## tetragonal Zr2Si2TeSe (P4mm), -1% isotropic strain within the (110) plane
HSE results
mean atomic volume: 20.0 A^3/atom

## FeNbF6 (Fm-3m), +0.5% biaxial strain in the (001) plane
MVS results
average DOS within approximately ±0.2 eV of the Fermi level: 0.600 states/eV per atom
spin polarization P close to the Fermi level: -100 %
maximum atom-resolved spin moment: 3.802 μ_B

## chalcopyrite CuGaSe2, +1.5% isotropic strain within the (110) plane
HSEsol results
calculated minimum direct band gap: 1.338 eV
total energy per atom referenced to zero strain: 3.878 meV atom⁻¹
average in-plane stress (tensile positive): 1.442 GPa
experiment: unstrained CuGaSe2 (chalcopyrite, I-42d): band gap 1.67 eV

## Na2Ga2S3Se (C2)
r2SCAN+rVV10 results
average electron effective mass: 0.29 m0

## rhombohedral CoCuAl4 (R-3m), with the lattice vectors of PtCuAl4
r²SCAN results
mean nearest-neighbour distance: 2.471 Å
average distance from the Co site to its 8 nearest neighbors: 2.471 Å

## SnPb4SeTe4 (C2/m), +2% uniaxial strain along [001], other dimensions held
SG4 results
calculated VBM–CBM gap: 0.16 eV

## rhombohedral Cd5SSe3Te (R3m)
SevenNet-l3i5 (machine-learned potential) results
lowest ω_opt(Γ) (< 0 if imaginary): 16.72 cm-1

## CaMg2Al2Se6 (P1)
rSCAN results
harmonic mean of the directional hole effective masses: 1.514 m0

## trigonal RaSr2Se3 (P-3m1), +2% isotropic strain within the (11-20) plane
r²SCAN results
total energy per atom referenced to zero strain: 6.525 meV atom⁻¹
average in-plane stress (tensile positive): 1.517 GPa

## IrPdHf2 (Fm-3m)
PBEsol+DMFT results
largest long-lived d-shell local moment in the paramagnetic state: 0.017 μ_B
largest instantaneous d-electron local moment: 0.794 μ_B
quasiparticle mass enhancement: 1.005

## KAgMgSeS (P-1)
GGA-PBEsol results
calculated minimum direct band gap: 2.150 eV

## tetragonal La4SnSe3 (I4/mmm), -0.8% [100] uniaxial strain
r²SCAN results
calculated VBM–CBM gap: 0.00 eV